First-principles data

a near-interfacial V_O center in the SiO<sub>2</sub> (amorphous)/β-Ga<sub>2</sub>O<sub>3</sub>(-201) stack (6.1 Å into β-Ga<sub>2</sub>O<sub>3</sub> from interface 1, site bonded to 4 Ga) was studied in r2SCAN (remark: one site in one model; a metastable level in HSE06; the same calculation in HSE06 missed its lab check), where its (+1/0) charge transition level above the VBM of β-Ga<sub>2</sub>O<sub>3</sub> equals 1.95 eV.
an O vacancy with added N near the interface of amorphous Al2O3 on β-Ga2O3(-201) (0.7 Å into the amorphous Al2O3 from interface 2) was studied in HISS (remark: one site in one model; includes a wider rearrangement of the stack; an unsure charge correction; the same calculation in HSE06 missed its lab check), where its (+5/+1) charge transition level above the VBM of β-Ga<sub>2</sub>O<sub>3</sub> equals 2.57 eV and its (+5/0) charge transition level above the VBM of β-Ga<sub>2</sub>O<sub>3</sub> equals 2.61 eV.